BEEF-vdW on rescaled rev-vdW-DF2 geometries predicts that O in-diffusion at the Si/Ti-terminated C54-TiSi₂(131) surface (axes a < b < c, the most weakly bound atom of an adsorbed layer of 9.5 O atoms/nm² (7 per cell), with the others left on the surface, from its most stable site on the surface to that up to 2.15 Å deep) (remark: not checked against measurements) has an overall barrier (without zero-point energy) of 0.95 eV.
r2SCAN+rVV10 gives the etch step (*O)2SiF2 + HCl(g) + NH3(g) → (*O)SiClF2 + *OH + NH3(g) (HCl breaking the Si-O back bond, with NH3 as the proton's relay) on geminal-silanol-terminated α-quartz SiO₂(0001) (9.7 OH nm⁻²) (in-plane cell area of 1.44 nm²) (remark: this method missed its lab check on barriers; a better way to the gas may need less; a higher saddle may lie on the way; a proton is already shared or passed in the adsorbed state; the saddle covers only a later part of the step) an overall barrier (largest rise from any state to a later one, desorption included) of 2.24 eV.
rev-vdW-DF2 predicts that indiffusion of atomic nitrogen at the cobalt/silicon-terminated CoSi(100) surface (N coverage 5.1 nm⁻² (4 per cell), least strongly bound atom, lowest-energy adsorption site → lowest-energy subsurface site (depth ≤ 2.15 Å), others stay on the surface) (remark: not checked against measurements; metastable, as a structure with two adatoms bonded lies lower; the saddle leads to a state with a displaced host atom) has an overall barrier (without zero-point energy) of 0.66 eV, a zero-point correction to the barrier of -0.03 eV and a rate prefactor (300 °C) of 8.9e+12 s⁻¹.
HSE06-D3(BJ)//r2SCAN+rVV10 predicts that the reaction O-H* + Zr(NEtMe)4 → O-Zr(NEtMe)3* + HNEtMe (first ligand exchange) on hydroxylated hexagonal La2O3(0001), with 10.0 OH per nm² (1.20 nm² cell) (remark: r2SCAN+rVV10 missed its lab check on barriers; crowded by its periodic images; includes a rearrangement after desorption) has an overall barrier (largest rise from any state to a later one, desorption included) of 0.21 eV.
RPBE//r2SCAN+rVV10 predicts that the etch step (*Ge)GeBr3 + Br(g) → *Ge• + GeBr4(g) (Br• breaking the last Ge-Ge back bond; once the site has reacted with 2 HBr) on Ge(100)-(2×1):H with one H on each dimer atom (cell area 1.28 nm²) (remark: r2SCAN+rVV10 missed its lab check on barriers; a barrierless path may exist; a structure isn't fully relaxed; its electronic state is in doubt; semilocal DFT tends to lower or remove radicals' barriers) has an overall barrier (largest rise from any state to a later one, desorption included) of 0.14 eV.
rev-vdW-DF2 gives H diffusion toward the bulk at the Al-terminated NiAl(100) surface (H coverage 10.6 nm⁻² (7 per cell), least strongly bound atom, lowest-energy adsorption site → lowest-energy subsurface site (depth ≤ 2.15 Å), others stay on the surface) (remark: not checked against measurements) an overall barrier (without zero-point energy) of 0.70 eV, a zero-point correction to the barrier of 0.02 eV and a rate prefactor (300 °C) of 5.1e+12 s⁻¹.
HSE06-D3(BJ)//r2SCAN+rVV10 predicts that the ligand transfer F* + Ga(CH3)3 → CH3* + GaF(CH3)2, which hands CH3 to a top Li atom (originally bonded to 5 F) on LiF(100) (1.18 nm² cell) (remark: r2SCAN+rVV10 missed its lab check on barriers; a higher saddle may lie on the way; no saddle was found; the ligand ends on another atom) has an overall barrier (largest rise from any state to a later one, desorption included) of 3.13 eV.
RPBE//r2SCAN+rVV10 predicts that the etch step *Ru + *O → RuO(g) (the Ru is an adatom, and takes O from the terrace) on Ru(101̄0) with 1.1 O/nm² on the terrace (cell area 0.92 nm²) (remark: not checked against measurements; its electronic state is in doubt; r2SCAN+rVV10's magnetism here may be an artefact; the open-shell product is less sure) has an overall barrier (largest rise from any state to a later one, desorption included) of 5.22 eV.
rev-vdW-DF2 gives outward diffusion of S at the Si-terminated Mo3Si(110) surface (1.5 S atoms/nm², from its most stable site 2.15 to 4.3 Å deep to that up to 2.15 Å deep) (remark: not checked against measurements; metastable, as a structure with a displaced host atom lies over 1 eV lower) an overall barrier (without zero-point energy) of 0.93 eV, a zero-point correction to the barrier of -0.01 eV and a rate prefactor (300 °C) of 5.6e+12 s⁻¹.
RPBE//r2SCAN+rVV10 predicts that the reaction S-H* + SiH3(NiPr2) → S-SiH3* + HNiPr2 (first ligand exchange) on zinc-blende ZnS(110), with one H2S for each top Zn, a third of them split into SH and H (1.22 nm² cell) (remark: r2SCAN+rVV10 missed its lab check on barriers; a barrierless path may exist; a lower path may exist; the path ends above the lowest product, and the step's own rise may be far lower; the reference surface relaxed to a lower form) has an overall barrier (largest rise from any state to a later one, desorption included) of 0.89 eV.
RPBE//r2SCAN+rVV10 gives the ligand transfer F* + Al(C2H5)3 → C2H5* + AlF(C2H5)2, which hands C2H5 to a top Hf atom (originally bonded to 5 F and 3 O) on fluorinated (1̄11) facet of m-HfO₂ carrying 18.3 F per square nanometre (cell area 1.31 nm²) (remark: r2SCAN+rVV10 missed its lab check on barriers; a higher saddle may lie on the way; a more strongly bound state lies off this path; the starting site has a lower form; the surface is metastable, as it has a lower form) an overall barrier (largest rise from any state to a later one, desorption included) of 1.51 eV.
r2SCAN+rVV10 predicts that the ligand transfer F* + AlCl(CH3)2 → Cl* + AlF(CH3)2, which hands Cl to a top Al atom (originally bonded to 5 F; already with 1 Cl in place of as many F) on α-AlF3(01-12) at its fivefold site (1.92 nm² cell) (remark: this method missed its lab check on barriers; a lower path may exist; a more strongly bound state lies off this path; other bonds change too; the ligand ends on another atom; the products lie above the transition state; the saddle covers only part of the step; the saddle may be that of another motion) has an overall barrier (largest rise from any state to a later one, desorption included) of 2.17 eV.
r2SCAN+rVV10 on rescaled rev-vdW-DF2 geometries gives indiffusion of atomic fluorine at the silicon/titanium-terminated Ti₅Si₃(0001) surface (F coverage 4.2 nm⁻² (2 per cell), least strongly bound atom, lowest-energy adsorption site → lowest-energy subsurface site (depth ≤ 2.15 Å), others stay on the surface) (remark: not checked against measurements; the slab may have a lower magnetic state; the saddle leads to a state with another adatom moved) an overall barrier (without zero-point energy) of 1.67 eV.
r2SCAN+rVV10 on rescaled rev-vdW-DF2 geometries gives O diffusion toward the bulk at the Si-terminated TaSi₂(101̄2) surface (O coverage 9.8 nm⁻² (10 per cell), least strongly bound atom, lowest-energy adsorption site → lowest-energy subsurface site (depth ≤ 2.15 Å), others stay on the surface) (remark: not checked against measurements; metastable, as a structure with one of the layer's atoms under the surface lies lower; a whole plane shifted sideways, so it may depend on the slab's size) an overall barrier (without zero-point energy) of 2.37 eV.
r2SCAN+rVV10 on rescaled rev-vdW-DF2 geometries gives inward hopping of N at the Mo (111) facet (N coverage 5.8 nm⁻² (3 per cell), least strongly bound atom, lowest-energy adsorption site → lowest-energy subsurface site (depth ≤ 2.15 Å), others stay on the surface) (remark: not checked against measurements) an overall barrier (without zero-point energy) of 2.77 eV.
rev-vdW-DF2 predicts that the outward N diffusion step at the RuAl(110) surface terminated by Al and Ru (4 N adatoms per cell (5.3 nm⁻²), the most weakly bound one resurfacing from its preferred site at most 2.15 Å deep to its preferred surface site while the rest remain adsorbed) (remark: not checked against measurements) has an overall barrier (without zero-point energy) of 0.50 eV, a zero-point correction to the barrier of -0.02 eV and a rate prefactor (300 °C) of 7.3e+12 s⁻¹.
BEEF-vdW on rescaled rev-vdW-DF2 geometries predicts that outward diffusion of H at the stepped Rh(211) surface (the most weakly bound atom of an adsorbed layer of 9.9 H atoms/nm² (7 per cell), with the others left on the surface, from its most stable site up to 2.15 Å deep to that on the surface) (remark: not checked against measurements; the saddle leads to a state with another adatom moved) has an overall barrier (without zero-point energy) of 0.16 eV.
RPBE on rescaled rev-vdW-DF2 geometries predicts that inward diffusion of C at the Si/Ti-terminated TiSi(210) surface (axes b < c < a, 1.0 C atoms/nm², from its most stable site up to 2.15 Å deep to that 2.15 to 4.3 Å deep) (remark: not checked against measurements; a host atom moved far off its site) has an overall barrier (without zero-point energy) of 1.69 eV.
r2SCAN+rVV10 on rescaled rev-vdW-DF2 geometries predicts that the outward F diffusion step at the NiSi(010) surface terminated by Ni and Si (a, b, c labelled so that b < a < c, most weakly bound adatom of the F layer at 5.2 atoms per square nanometre (3 per cell), all other adatoms left adsorbed, from the lowest-energy site between 2.15 and 4.3 Å deep to the lowest-energy site no deeper than 2.15 Å) (remark: not checked against measurements; a whole plane shifted sideways, so it may depend on the slab's size) has an overall barrier (without zero-point energy) of 0.85 eV.
rev-vdW-DF2//r2SCAN+rVV10 predicts that the reaction N-H* + Zr(OMe)4 → N-Zr(OMe)3* + MeOH (first ligand exchange) on β-Si₃N₄(0001) terminated with 6.0 NH₂ and 6.0 NH groups per nm² (simulation cell of area 1.50 nm²) (remark: r2SCAN+rVV10 missed its lab check on barriers; the path ends above the lowest product, and the step's own rise may be far lower) has an overall barrier (largest rise from any state to a later one, desorption included) of 1.30 eV.
RPBE on rescaled rev-vdW-DF2 geometries predicts that outward diffusion of N at the Al-terminated Al3Ta(110) surface (the most weakly bound atom of an adsorbed layer of 4.3 N atoms/nm² (3 per cell), with the others left on the surface, from its most stable site 2.15 to 5 Å deep to that up to 2.15 Å deep) (remark: not checked against measurements) has an overall barrier (without zero-point energy) of 0.56 eV.
RPBE//r2SCAN+rVV10 predicts that the reaction O-H* + Zr(NMe2)4 → O-Zr(NMe2)3* + HNMe2 (first ligand exchange) on hydroxylated (001) surface of anatase TiO₂, bearing 4.7 terminal OH groups per square nanometre (surface supercell of 1.28 nm²) (remark: r2SCAN+rVV10 missed its lab check on barriers; no saddle was found; other bonds change too) has an overall barrier (largest rise from any state to a later one, desorption included) of 0.00 eV.
r2SCAN+rVV10 gives the etch step (*P)2(*PH)GaBr → the surface without it + GaBr(g) (GaBr leaving; once the site has reacted with 1 HBr) on clean GaP(110) surface (cell area 1.25 nm²) (remark: not checked against measurements; a spin crossing wasn't calculated; it's only for a move to another site; the saddle may be that of another motion) an overall barrier (largest rise from any state to a later one, desorption included) of 3.33 eV.
HSE06-D3(BJ)//r2SCAN+rVV10 predicts that the ligand transfer F* + SiCl4 → Cl* + SiFCl3, which hands Cl to a top Ga atom (originally bonded to 5 F; already with 1 Cl in place of as many F) on GaF₃(011̄2), fivefold site (cell area 2.01 nm²) (remark: r2SCAN+rVV10 missed its lab check on barriers; a higher saddle may lie on the way; other bonds change too; the ligand ends on another atom; the saddle covers only a later part of the step) has an overall barrier (largest rise from any state to a later one, desorption included) of 0.14 eV.
r2SCAN+rVV10 predicts that the etch step *Zr + *OH + HF(g) + NH3(g) → *Zr-F + H2O(g) + NH3(g) (HF turning OH into H2O, with NH3 as the proton's relay) on hydroxylated monoclinic ZrO₂(001) with 7.5 bridging OH per nm² (in-plane cell area of 1.07 nm²) (remark: not checked against measurements; a better way to the gas may need less; a higher saddle may lie on the way; a lower path may exist; the saddle covers only a later part of the step) has an overall barrier (largest rise from any state to a later one, desorption included) of 2.34 eV.
HSE06-D3(BJ)//r2SCAN+rVV10 gives the ligand transfer F* + SiCl2(CH3)2 → Cl* + SiFCl(CH3)2, which hands Cl to a top Hf atom (originally bonded to 6 F) on non-crystalline HfF₄ (cell area 1.39 nm²) (remark: r2SCAN+rVV10 missed its lab check on barriers; a more strongly bound state lies off this path; one site of one small amorphous model) an overall barrier (largest rise from any state to a later one, desorption included) of 0.70 eV.
ωB97M-V//r2SCAN+rVV10 gives the ligand transfer F* + TiCl4 → Cl* + TiFCl3, which hands Cl to a top Al atom (originally bonded to 3 O and 3 F; already with 2 Cl in place of as many F) on fluorinated α-Al₂O₃(0001) with 15.3 F/nm² (cell area 1.37 nm²) (remark: r2SCAN+rVV10 missed its lab check on barriers; a higher saddle may lie on the way; a lower path may exist; a surface atom is also pulled from its site; the product has a lower form; the saddle may be that of another motion) an overall barrier (largest rise from any state to a later one, desorption included) of 2.64 eV.
HSE06-D3(BJ)//r2SCAN+rVV10 predicts that the etch step *Al + *NH2 + HCl(g) → *Al-Cl + NH3(g) (HCl turning NH2 into NH3; once the site has reacted with 1 HCl) on AlN(101̄0) with each surface Al terminated by one F and each surface N by one H (in-plane cell area of 0.93 nm²) (remark: not checked against measurements; a higher saddle may lie on the way; includes a rearrangement after desorption; includes the relief of any strain from the step before; the saddle covers only a later part of the step) has an overall barrier (largest rise from any state to a later one, desorption included) of 2.54 eV.
RPBE on rescaled rev-vdW-DF2 geometries predicts that sulfur diffusion from below toward the Nb(110) surface (1.6 S/nm², subsurface (≤ 2.15 Å deep) → surface, most stable site of each) (remark: not checked against measurements; a host atom moved far off its site) has an overall barrier (without zero-point energy) of 0.20 eV.
r2SCAN+rVV10 on rescaled rev-vdW-DF2 geometries gives F diffusion toward the bulk at the Sc-terminated ScSi(010) surface (axes c < a < b, the most weakly bound atom of an adsorbed layer of 10.3 F atoms/nm² (6 per cell), with the others left on the surface, from its most stable site up to 2.15 Å deep to that 2.15 to 4.3 Å deep) (remark: not checked against measurements; metastable, as a structure with another adatom moved lies lower; a whole plane shifted sideways, so it may depend on the slab's size; a lower minimum on the outer side makes the barrier from there higher; the saddle leads to a state with a displaced host atom; the saddle leads to a state with another adatom moved) an overall barrier (without zero-point energy) of 1.27 eV.
HSE06-D3(BJ)//r2SCAN+rVV10 gives the etch step (*C)3Si• + F2(g) → (*C)3SiF + F(g) (the dangling bond taking F from F2) on (0001)-oriented 4H-SiC in which every outermost silicon atom carries one hydrogen atom (in-plane cell area of 0.98 nm²) (remark: this method missed its lab check on barriers; no saddle was found; on the hexagonally stacked one of this polytype's two terraces; other bonds change too; semilocal DFT tends to lower or remove radicals' barriers) an overall barrier (largest rise from any state to a later one, desorption included) of 2.13 eV.
RPBE on rescaled rev-vdW-DF2 geometries predicts that S diffusion toward the bulk at the Si-terminated IrSi(011) surface (in the b < a < c setting, S surface density 1.3 atoms/nm², from the most stable site in the top 2.15 Å to the most stable site 2.15 to 4.3 Å below the surface) (remark: not checked against measurements; metastable, as a structure with a displaced host atom lies over 1 eV lower; a whole plane shifted sideways, so it may depend on the slab's size) has an overall barrier (without zero-point energy) of 1.29 eV.